DFT results

free-standing La2O3 (10-10) thin film of 5 cation layers (hexagonal, P-3m1), indexed on a 3.9 × 3.9 × 6.1 Å cell, bare; one-shot HSE06 on r2SCAN+rVV10 orbitals and geometries (remark: not checked against measurements; the k-mesh can miss a band edge); electron affinity (from the bulk band edge, face with the higher vacuum level) 0.95 eV; electron affinity (from the bulk band edge, face with the lower vacuum level) 0.92 eV
free-standing (112) slab of tetragonal (P42/nmc) ZrO2 with 8 cation layers, indexed on a 3.6 × 3.6 × 5.2 Å cell, with 1 × (O replaced by NH) on each face per 37 Å² cell; HSE06 on r2SCAN+rVV10 geometries (remark: not checked against measurements; sensitive to the arrangement of H; the k-mesh can miss a band edge); electron affinity (from the bulk band edge, mean of both faces) 1.46 eV
free-standing (001) slab of polar orthorhombic (Pca21) HfO2 with 8 cation layers, polar axis c, 1×2 cell, with 1 × (O²⁻ added on the positive face and O²⁻ taken off on the negative face) per 52 Å² cell; r2SCAN+rVV10 (remark: not checked against measurements; the k-mesh can miss a band edge); electron affinity (from the bulk band edge, polarization's negative face) 3.00 eV
free-standing (011) slab of polar orthorhombic (Pca21) Hf0.5Zr0.5O2 with 8 cation layers, polar axis c, Hf and Zr in alternate planes, with 3 H2O taken up on each face and 1 × (H⁺ taken off on the positive face and H⁺ added on the negative face) per 37 Å² cell; one-shot HSE06 on r2SCAN+rVV10 orbitals and geometries (remark: not checked against measurements; some molecules are loosely bound and turn easily; sensitive to the arrangement of H; the k-mesh can miss a band edge); electron affinity (from the bulk band edge, polarization's positive face) 1.01 eV; electron affinity (from the bulk band edge, polarization's negative face) 1.65 eV
free-standing θ-Al2O3(001) slab (C2/m) with 4 cation layers, indexed on a 11.8 × 2.9 × 5.6 Å cell, bare; r2SCAN+rVV10 (remark: not checked against measurements; it may have no barrier to the lower form; only metastable; the k-mesh can miss a band edge); electron affinity (from the bulk band edge, face with the higher vacuum level) 4.33 eV; electron affinity (from the bulk band edge, face with the lower vacuum level) 1.95 eV
free-standing (110)-cut membrane of rutile-structured SnO2 (P42/mnm) comprising 4 cationic layers, 2×1 cell, with 2 HF taken up on each face per 43 Å² cell; one-shot HSE06 on r2SCAN+rVV10 orbitals and geometries (remark: not checked against measurements; sensitive to the arrangement of H; the k-mesh can miss a band edge); electron affinity (from the bulk band edge, mean of both faces) 6.53 eV
a free-standing (100) film of 6 cation layers cut from cubic (fluorite, Fm-3m) CeO2, at -2% biaxial strain, bare; r2SCAN+rVV10 (remark: not checked against measurements; the k-mesh can miss a band edge); electron affinity (from the bulk band edge, mean of both faces) 5.41 eV
(100) slab in vacuum with 6 cation layers cleaved from bulk α-PbO2-type TiO2 (space group Pbcn), indexed on a 4.5 × 5.5 × 4.9 Å cell, with 1 HF taken up on each face per 27 Å² cell; one-shot HSE06 on r2SCAN+rVV10 orbitals and geometries (remark: not checked against measurements; sensitive to the arrangement of H; one-shot gaps come out too wide in this compound; the k-mesh can miss a band edge); electron affinity (mean of both faces) 4.33 eV; calculated band gap (counting any surface states) 4.65 eV
free-standing (101)-oriented anatase TiO2 film (I41/amd, 6 cation layers thick), 2×1 cell, bare, doped with 2 Sc for Ti and 1 O vacancy per 39 Å² cell, dopants in the second cation layer; one-shot HSE06 on r2SCAN+rVV10 orbitals and geometries (remark: not checked against measurements; one-shot gaps come out too wide in this compound; the k-mesh can miss a band edge); electron affinity (face near the dopants) 3.64 eV; electron affinity (far face) 4.18 eV; calculated band gap (counting any surface states) 4.20 eV